Calculated properties

| compound | system | theory | remark | intensity-weighted band centre (harmonic) [1/cm] |
|---|---|---|---|---|
| α-cristobalite SiO2(101) with 4.9 OCH3 per nm² | band of the O-C stretch of CH3 bonded to O (mixed with the Si-O stretch of O bonded to C and Si; 8 modes per cell), 1.6 nm² cell | DFT (PBEsol) | such values missed their lab check in r2SCAN+rVV10 | 1121 |